Simulation summary

monoclinic hafnia, Zr–Ba defect pair (Zr_{Hf}–Ba_{Hf}), charge -1, spin 1/2, about C1 symmetry, nucleus: Hf with 7 O at 2.00 to 2.74 Å, 2.74 Å from the atom with the most spin by HSE06 (remark: this charge is never the stable one) → spin density integrated over the atom's Voronoi cell -0.011 electrons, N_p↑ − N_p↓ in the atom's PAW sphere -0.001 electrons, d contribution to the site's PAW-sphere spin magnetisation -0.009 electrons
non-crystalline Ga2O3, O atom (bonded to 3 Ga; 3.06 Å from the defect) at an O vacancy (charge 0; the missing O was bonded to 3 Ga; nearest metals Ga at 1.7 Å, Ga at 1.7 Å, Ga at 2.1 Å, Ga at 3.1 Å and Ga at 3.2 Å) by LAK on r²SCAN geometries (remark: such values missed their lab check; a learned potential made the glass) → ¹⁷O quadrupolar coupling constant C_Q 5.95 MHz
isolated W atom on substrate-free 1H-MoS2 single layer with two side-by-side through-thickness S divacancies by RPBE on r²SCAN+rVV10 geometries (remark: not checked against measurements; leaving the opening costs more; at its deepest site the atom has taken the place of one Mo, which it pushed off) → trans-sheet penetration energy barrier measured from the deepest adsorption or binding site 2.21 eV
the gas-phase silylation MoCp2Cl2 + SiH4 → Mo(SiH3)Cp2Cl + HCl by r²SCAN-D4 on a saddle from the learned potential OrbMol-v2 (remark: not checked against measurements; DFT didn't confirm this saddle) → singlet TS electronic energy with respect to the isolated reactants 140.3 kJ mol⁻¹